{"formula": "4H-silicon carbide", "sg": "P6_3mc", "case": "Be(Si)–Cl(C) pair, 4H polytype, charge 0, spin 1/2, on the hexagonal site of C and the quasi-cubic site of Si, about C1 symmetry, nucleus: C with 4 Si at 1.86 to 1.90 Å, 4.38 Å from the atom with the most spin", "xc": "HSE06", "principal ¹³C hyperfine value (smallest in size) [MHz]": 25.8, "principal ¹³C hyperfine value (middle in size) [MHz]": 26.0, "principal ¹³C hyperfine value (largest in size) [MHz]": 28.8, "core-polarization part of the isotropic ¹³C hyperfine coupling [MHz]": -0.22}